{"formula": "Fe2Co7Al3", "sg": "#71", "xc": "EAM (force field)", "polycrystalline transverse sound velocity [km/s]": 3.015, "Debye temperature from elastic constants [K]": 438.9}
{"formula": "MoSi2-type Cr2Al", "case": "Cd_Al, 1 in 9", "xc": "MACE-MPA-0 (machine-learned potential)", "energy of substitution [eV]": 2.1}
{"formula": "Sr4MgZn3", "sg": "Pmm2", "case": "Ca substituting for Sr (next to 7 Zn), 1 in 16", "xc": "PET-OMat-S (machine-learned potential)", "energy of substitution [eV]": 0.0}
{"formula": "Co5NiCu", "sg": "R3m", "case": "(11-20) surface, 3.7 Å film", "xc": "GGA-PBEsol", "surface energy per unit area [J/m²]": 2.7}
{"formula": "Ir3NiSi2", "sg": "#115", "case": "Ge_Si, 1 in 8", "xc": "GGA-PBEsol", "near-Fermi-level density of states (DOS, window half-width ≈ 0.4 eV) [states/eV per atom]": 0.636}
{"formula": "ordered Si0.5Ge0.5", "sg": "#11", "case": "(010) slab, 3.9 Å film, hydrogen-capped", "xc": "r²SCAN", "E_vac − E_CBM [eV]": 2.7}
{"formula": "KZn4P3", "sg": "#166", "case": "(11-20) slab, 6.0 Å film", "xc": "r2SCAN+rVV10", "surface energy per unit area [J/m²]": 0.7}
{"formula": "NaLaOsH6", "sg": "F-43m", "case": "Mg substituting for Na, 1 in 8", "xc": "HSE", "computed width of the largest electronic gap close to E_F [eV]": 3.599, "computed E_gap (HOMO-LUMO) [eV]": 0.000}
{"formula": "SiO2", "sg": "#15", "xc": "HSE", "lattice parameter along the a axis [Å]": 13.98, "unit cell dimension b [Å]": 5.003, "c-axis length [Å]": 8.856}
{"formula": "Ti8N3O", "sg": "#12", "case": "neutral N_i, 36-atom cell, from the pure elements", "xc": "DFT-LDA", "remark": "doubtful: it includes the strain energy of another functional's geometry", "ΔE_f [eV]": -4.8}
{"formula": "Zr2PbC MAX phase", "xc": "r²SCAN", "lattice parameter along the a axis [Å]": 3.408, "c-axis length [Å]": 14.85, "density ρ [g/cc]": 8.930, "mean NN distance [Å]": 2.530, "minimum distance between any two atoms [Å]": 2.316, "experiment": "a = 3.38, c = 14.66 Å (MAX phase), density 9.2 g/cm³ (M2AX (211 MAX phase), theoretical density from lattice parameters)"}
{"formula": "In7AlP4As4", "sg": "Cm", "case": "Sb substituting for P (site 2 of 4), 1 in 12", "xc": "optB86b-vdW", "remark": "doubtful: it includes the strain energy of another functional's geometry", "energy of substitution [eV]": 0.5}
{"formula": "Sr3Bi2", "sg": "#164", "xc": "r2SCAN0", "computed width of the largest electronic gap close to E_F [eV]": 1.538, "computed E_gap (HOMO-LUMO) [eV]": 1.538}
{"formula": "Ta3InB2", "sg": "#194", "case": "neutral V_In, 36-atom cell, from the pure elements", "xc": "r²SCAN", "ΔE_f [eV]": 3.3}
{"formula": "wurtzite-derived Mg2PN3", "case": "Nb_Mg, 1 in 12", "xc": "DFT-LDA", "remark": "doubtful: it includes the strain energy of another functional's geometry", "energy of substitution [eV]": 4.3}
{"formula": "La6Ag5Al", "sg": "#65", "xc": "GGA-PBEsol", "compression modulus [GPa]": 56}
{"formula": "Ni7Al", "sg": "#139", "case": "(100) slab, 3.5 Å film", "xc": "r2SCAN+rVV10", "total magnetic moment per atom [μ_B/atom]": 0.6}
{"formula": "VCoNi2", "sg": "#123", "xc": "BEEF-vdW", "computed E_g [eV]": 0.0}
{"formula": "Mg2Ir3Sb", "case": "(10-10) film, about 8 Å thick (on the ordered crystal's own axes), with Cd for the outermost Mg", "xc": "HSE", "computed E_g [eV]": 0.0}
{"formula": "MgZn2SSe2", "sg": "Cm", "case": "I substituting for Se (site 3 of 4), 1 in 8", "xc": "GGA-PBEsol", "remark": "doubtful: it relaxed to a cell whose proportions differ from the given one's by over 8%", "computed width of the largest electronic gap close to E_F [eV]": 1.715, "computed E_gap (HOMO-LUMO) [eV]": 0.000}
{"formula": "V3W3Cr2", "sg": "Immm", "case": "(010) surface, 10.7 Å film", "xc": "GAM", "remark": "doubtful: it includes the strain energy of another functional's geometry", "surface energy per unit area [J/m²]": 3.7}
{"formula": "Au6In3Sb2", "sg": "#14", "case": "(001) slab, 4.9 Å film", "xc": "GGA-PBEsol", "remark": "doubtful: the cells may differ in a second way, such as a distortion that only some of them made, so their differences needn't come from the stated change", "workfunction [eV]": 4.5}
{"formula": "Ag3PSe4", "sg": "#31", "xc": "HSE", "formation energy from the elements [eV per atom]": -0.2}
{"formula": "Pt2Cu", "sg": "Cmcm", "case": "(100) surface, 3.8 Å film", "xc": "r2SCAN+SOC", "near-Fermi-level density of states (DOS, window half-width ≈ 0.2 eV) [states/eV per atom]": 1.203}